First-principles data

We ran transition-state theory with Eckart tunneling on ωB97M-V//ωB97X-D3(BJ) on the gas-phase protolysis WH2Cp2 + HCOOH → WH2(HCOO)Cp + CpH (remark: this method missed its lab check on rates) and found that its log10 of the reaction probability per collision (100 °C, high-pressure limit) is -24.6, its log10 of the reaction probability per collision (200 °C, high-pressure limit) is -20.5, its log10 of the reaction probability per collision (300 °C, high-pressure limit) is -17.8 and its log10 of the reaction probability per collision (400 °C, high-pressure limit) is -15.9.
When a C atom (bonded to H and 2 C) of intact adsorbed hexafluoroacetylacetone (enol) on bare Si<sub>0.5</sub>Ge<sub>0.5</sub>(100) in the p(2×2) buckled-dimer reconstruction (coverage 0.82 per nm²) is calculated with PBEsol ΔSCF on r²SCAN+rVV10 geometries (remark: not checked against measurements; one random arrangement of the alloy; less sure, as electrons probably drifted into a level that the hole pulls down), the core-level C 1s binding-energy shift (relative to C bonded to H and 2 C in gaseous Hhfac) is -2.27 eV.
We ran r2SCAN on an O atom (bonded to 3 Ga; 3.80 Å from the defect) at interstitial H (charge +1; as a hydroxyl; nearest metals Ga at 2.3 Å, Ga at 2.4 Å, Ga at 2.5 Å, Ga at 2.8 Å and Ga at 3.4 Å) in amorphous In-Ga-O with In:Ga = 1:5 (remark: not checked against measurements; a learned potential made the glass; includes a lasting rearrangement of the glass; without the cell's charged background, about 0.2 eV higher per unit of positive charge; with the core hole its sign may differ) and found that its initial-state O 1s binding-energy shift (relative to its element's mean in the defect-free film) is 0.03 eV and its initial-state O 1s binding-energy shift (relative to the same atom without the defect) is 0.06 eV.
When missing N atom near the interface of an Al<sub>2</sub>SiO<sub>5</sub> film on GaN(0001) (1.5 Å into the GaN from interface 1, the Ga face, (0001), of GaN against Al2SiO5, total charge +2, reaction: H in the N vacancy → the vacancy + H on a nearby anion) is calculated with r²SCAN + transition-state theory with a kT/h prefactor (remark: one path at one site in one model; not checked against measurements), the log10 of the zero-point-corrected forward rate per second (at 125 °C) is -12.9, the log10 of the zero-point-corrected forward rate per second (at 400 °C) is -2.1, the log10 of the zero-point-corrected reverse rate per second (at 125 °C) is -0.8 and the log10 of the zero-point-corrected reverse rate per second (at 400 °C) is 5.0.
We ran r²SCAN+rVV10 on the etch step (*O)Si(OH)3 + H2O(g) + H2O(g) → *OH + H2O(g) + Si(OH)4(g) (H2O breaking the last Si-O back bond, with a second H2O as the proton's relay; once the site has reacted with 2 H2O) on OH-covered SiO<sub>2</sub> (101) surface (α-cristobalite model) with 4.9 (Si-O)3Si-OH groups per nm² (1.63 nm² cell) (remark: not checked against measurements) and found that its co-adsorption energy of both molecules before reaction (negative if bound) is -1.53 eV, its reaction energy (from the separated reactants to the separated products) is 0.74 eV, its reaction energy (from the separated reactants to the separated products, at the best site found) is 0.66 eV, its reaction energy (from the separated reactants to the adsorbed products, before desorption) is -1.18 eV and its desorption energy of both gaseous products is 1.92 eV.
We ran r²SCAN + a Boltzmann size-effect model on NiAs-type IrSn ((11-20) top surface, current along [0001], single crystal with fully diffuse surfaces) (remark: not checked against measurements; its bulk resistivity comes from a calculation that missed its lab check) and found that its thin-film resistivity at 295 K (5 nm thick) is 33.8 μΩ cm, its thin-film resistivity at 295 K (10 nm thick) is 25.4 μΩ cm and its thin-film resistivity at 295 K (20 nm thick) is 20.6 μΩ cm.
We ran transition-state theory on rev-vdW-DF2//r²SCAN+rVV10 on tricarbonyl(trimethylenemethane)ruthenium adsorbed on a full inhibitor layer of acetylacetone (enol) (bound by Hacac → C5H7O2* + ½ H2; 2.7 per nm²), less one molecule per cell, on bare Cu(111) (1.48 nm² cell) (remark: not checked against measurements; the inhibitors move aside, over an unknown barrier; with estimated vibrations) and found that its Arrhenius activation energy of molecular desorption (250 °C) is 0.51 eV, its log10 of the rate constant of molecular desorption in s⁻¹ (150 °C) is 11.5 and its log10 of the rate constant of molecular desorption in s⁻¹ (250 °C) is 12.7.
When NH* + O* → OH* + N* on the Ni-terminated δ-Ni<sub>2</sub>Si(100) surface (b < a < c) is calculated with rev-vdW-DF2 (remark: this method missed its lab check), the activation barrier from the separately adsorbed reactants is 0.71 eV.
When the surface reaction Al(N(CH<sub>3</sub>)<sub>2</sub>)2(ads) + ScBr<sub>3</sub>(ads) → Al(N(CH<sub>3</sub>)<sub>2</sub>)2Br(ads) + ScBr<sub>2</sub>(ads) on Al/Sc-terminated Al<sub>3</sub>Sc(111) is calculated with harmonic transition-state theory on rev-vdW-DF2 (remark: this method missed its lab check on barriers), the log10 of the forward rate constant in s⁻¹ (200 °C, per site at unit coverages) is 3.5, the log10 of the forward rate constant in s⁻¹ (300 °C, per site at unit coverages) is 5.0 and the log10 of the forward rate constant in s⁻¹ (400 °C, per site at unit coverages) is 6.0.
When F_i in a-Ga-Zn-O (Ga:Zn = 1:1) (at a site where it rests at charge -1 as a fluoride ion, with F bonded to Zn at 1.96 Å, Ga at 1.98 Å, Zn at 2.22 Å, Fermi level at the conduction band minimum, against ½F2) is calculated with HSE06 (remark: a learned potential made the glass; not checked against measurements; one site in one model), the formation energy (charge -1) is -3.18 eV.
We ran r²SCAN on r²SCAN+rVV10 geometries on a Cl atom (in C3H7Cl2Si; bonded to Si, and to Hf of the surface) of reacted Si(nPr)Cl3 (split into C3H7Cl2Si (on Hf and O) and Cl (on Hf)) on hydroxylated monoclinic HfO2(-111), with 2.3 terminal OH and 2.3 bridging OH per nm² (coverage 0.76 per nm²) (remark: other products may be lower) and found that its Bader charge of Cl (ground state) is -0.76 e, its Bader charge of Cl (with the core hole, counting its charge) is -0.02 e and its adsorbate's gain of Bader electrons with the core hole (which overstates the charge transfer) is 0.16.
When splitting of chemisorbed SiBr<sub>2</sub>CH<sub>3</sub> into adsorbed SiBrCH<sub>3</sub> and a bromine adatom on Si-terminated MoSi<sub>2</sub>(112) with the tetragonal structure is calculated with r²SCAN+rVV10//rev-vdW-DF2 (remark: not checked against measurements), the reaction energy (each species adsorbed separately) is -0.40 eV.
When the gas-phase dissociative ionization e⁻ + CrO2(OH)2 → CrO2(OH) + OH⁺ + 2 e⁻ is calculated with PBE0-D3(BJ)//ωB97X-D3(BJ) (remark: not checked against measurements; the double hybrid and the other functionals disagree), the thermochemical threshold energy at 0 K is 16.24 eV.
When an oxygen vacancy in an O-rich Mo(110)/a-Al<sub>2</sub>O<sub>3</sub>/Mo(110) stack (6.2 additional O per nm²) (5.9 Å from the electrode's outer plane at interface 2, in the amorphous Al2O3, at a site bonded to 3 Al, 8.9×10¹³ per cm²) is calculated with HSE06 (remark: one site in one model; not checked against measurements), the formation energy at the electrode's Fermi level (against O2 molecules) is 6.47 eV, the scavenging energy to move this site's O into the electrode (negative if favourable) (between the electrode's inner atoms) is 5.78 eV and the energy to move this site's O to the nearer interface (negative if favourable) is 2.57 eV.
When Co on Zn's site in wurtzite ZnO (P63mc) (charge 0, spin 3/2, about C3v symmetry) is calculated with PBEsol on HSE06 geometries (remark: not a gapped ground state in this method), the net spin on all the Co atoms is 2.68 electrons, the net spin on all the O atoms is 0.43 electrons and the net spin on all the Zn atoms is -0.11 electrons.
We ran r²SCAN+rVV10//rev-vdW-DF2 on the elementary step Mo(NH<sub>2</sub>)I<sub>4</sub>* → Mo(NH)I<sub>4</sub>* + H* on β-Mo<sub>2</sub>N(001) (Mo/N termination) (remark: the same calculation in rev-vdW-DF2 missed its lab check) and found that its activation barrier from the adsorbed reactant is 1.33 eV.
We ran ωB97M-V/SMD//B3LYP-D4 on the B(OH)<sub>2</sub>-OB(OH)<sub>2</sub> cluster model of B<sub>2</sub>O<sub>3</sub> at the second transition state of B–O cleavage by HF(aq) with H<sub>3</sub>O⁺(aq) (3 further explicit waters, etchant at 1 mol/L, its parts already together, associative path; at this point: 2 H transfers) and found that its B-O Wiberg bond order (bond to the leaving group) is 0.57, its intrinsic atomic orbital charge on the central B is 0.99 e and its intrinsic atomic orbital charge on the leaving O is -0.63 e.
When Rh(cyclo[C(CHCH<sub>3</sub>)CHCHCHCH])* on Rh(111) is calculated with optB88-vdW//rev-vdW-DF2 (remark: the same calculation in rev-vdW-DF2 missed its lab check), the formation energy (against Rh(s), CH4(g) and H2(g)) is 6.26 eV.
When ZrO<sub>2</sub> (Pca2₁) doped with Ce at 6.25% of the cation sublattice ((111) film at +2% biaxial strain, one quasi-random Zr30Ce2O64 cell, uniform polarization reversal through the tetragonal structure) is calculated with HSE06 on r²SCAN+rVV10 geometries (remark: not checked against measurements; the tetragonal structure is distorted), the switching barrier is 19.1 meV per formula unit.
We ran HSE06 on r²SCAN geometries on a Zn atom (with a share of the trapped electrons; neighbours O at 1.98, 1.99 and 2.17 Å; nearest metal In at 2.57 Å; 1.68 Å from the defect) at an O vacancy (charge 0; the missing O was bonded to 3 In and 1 Zn; nearest metals In at 1.7 Å, Zn at 1.7 Å, In at 2.3 Å, In at 2.6 Å and Ga at 3.6 Å) in InGaZnO<sub>4</sub> in the amorphous state (remark: such values missed their lab check; a learned potential made the glass) and found that its quadrupole coupling C_Q of ⁶⁷Zn is 23.7 MHz and its field-gradient asymmetry η is 0.18.
We ran PBEsol on cleavage through a sheet of Ga on Co sites in the (0001) plane of Co (P63/mmc) (4.78 Ga per nm² or 1 per 4 primitive cells of the plane, neutral cell, cut between atomic planes 1.98 Å apart) and found that its rigid separation energy (at a rigid opening of 2.2 Å) is 4.217 J/m² and its rigid separation energy (rigidly separated, far apart) is 4.521 J/m².
We ran LDA on Hf<sub>0.5</sub>Zr<sub>0.5</sub>O<sub>2</sub> (polar orthorhombic Pca2₁) doped with La on 6.25% of the cation sublattice and charge-balanced by vacancies on 1.56% of O sites ((111) film at +3% biaxial strain, one quasi-random Hf15Zr15La2O63 cell, uniform polarization reversal with oxygen crossing the cation planes, through Pbcm) (remark: the same calculation in r2SCAN+rVV10 missed its lab check; real films switch at far lower fields) and found that its intrinsic coercive field from the path's steepest slope (forward) is 19.7 MV/cm and its intrinsic coercive field from the path's steepest slope (backward) is 18.4 MV/cm.
When a full inhibitor layer of trimethoxy(propyl)silane (bound by Si(nPr)(OMe)3 + H* → SiC5H13O2* + CH4O) on Cu<sub>2</sub>O(100) with 5.6 bridging OH/nm² (model of native copper oxide) (1.43 nm² cell, 2.1 molecules per nm²) is calculated with HSE06-D3(BJ)//r²SCAN+rVV10 (remark: r2SCAN+rVV10 missed its lab check on layers' densities and losses; this layer may not form), the mean reaction energy per molecule is -1.02 eV and the reaction energy of putting back the most weakly held molecule is -0.78 eV.
We ran PBEsol on Ta/N co-substituted polar orthorhombic ZrO<sub>2</sub>, Ta at 6.25% of the cation sublattice and N at 3.12% of the anion sublattice (stress-free, one quasi-random Zr30Ta2O62N2 cell) (remark: not checked against measurements) and found that its Hill bulk modulus is 209 GPa and its Hill shear modulus is 104 GPa.